the (100) orthorhombic Ta2VRu5 surface [Pbam] (film thickness 5.3 Å) was studied in PBEsol, where its work function equals 4.3 eV.

V(Mn)^0 in trigonal Mn2SnF6 [P-31m] (27-atom supercell, referenced to the pure elements) was studied in PBEsol, where its formation energy equals 1.4 eV.

Within r2SCAN+SOC, Sr2Pt2GaAl [Ibam] is found to have a density of states within about 0.4 eV of the Fermi level of 0.522 states/eV per atom.

the (0001) hexagonal Ag3Te surface [P6_3/mmc] (film thickness 4.7 Å) was studied in LDA (remark: doubtful: it includes the strain energy of another functional's geometry), where its surface energy equals 0.9 J/m2.

Ti(Sc) (8-fold site) in rhombohedral Sc4AgZnGa2 [R-3m] (1 in every 16 substituted) was studied in PBEsol, where its density of states within about 0.4 eV of the Fermi level equals 0.737 states/eV per atom, its spin polarisation near the Fermi level equals 1.23 % and its largest spin moment on one atom equals 0.812 μB.

Within BEEF-vdW, As(Si) (11-fold site) in hexagonal Ni2Si [P-62m] (1 in every 9 substituted) (remark: doubtful: it includes the strain energy of another functional's geometry) is found to have a substitution energy of 0.9 eV.

Au(Pt) in hexagonal LaIr3Pt2 [P6/mmm] (1 in every 12 substituted) was studied in HSE06 (remark: doubtful: it includes the strain energy of another functional's geometry), where its substitution energy equals 0.7 eV.

the (11-20) trigonal Rb2LiIrH6 surface [P-3m1] (film thickness 5.9 Å) was studied in HSEsol+SOC, where its calculated band gap equals 3.2 eV.

The (010) surface of CsInBr3 [P-1] (15.0 Å film) was studied in HSE06, where its ionization energy equals 6.4 eV.

Within HSE06, hexagonal Y3PtAu2In3 [P-62m] (remark: doubtful: it includes the strain energy of another functional's geometry) is found to have a formation energy of -1.0 eV/atom.

Within PBEsol, orthorhombic ordered Sn0.5Si0.5O2 [Cmmm] is found to have a formation energy of -2.1 eV/atom.

Within LDA, orthorhombic ZrPtSi [Pnma] (remark: doubtful: it includes the strain energy of another functional's geometry) is found to have a formation energy of -1.2 eV/atom.